Calculations on hexagonal W2SeTe3 [P-6m2] (P3m1 order with 0% unlike pairs) with PET-MAD-S 1.6 (machine-learned potential) (remark: doubtful: it includes the strain energy of another functional's geometry) yield an energy relative to the P3m1 order with 7% unlike pairs of -1.521 meV/atom.